DFT results

Compound & Method & Remark & Reaction energy at infinite separation of the adsorbed species [eV] \\
\hline
the reaction (Cp)* + O* → cyclo[CCHCHCHCH]* + OH* on Ru(10-15) & r2SCAN+rVV10//rev-vdW-DF2 & not checked against measurements & -0.04 \\
surface reaction CH$_{2}$CHCCH_ads → CH$_{2}$CHCC_ads + H_ads on single-crystal Mo(321) & r2SCAN+rVV10//rev-vdW-DF2 & not checked against measurements & -0.19 \\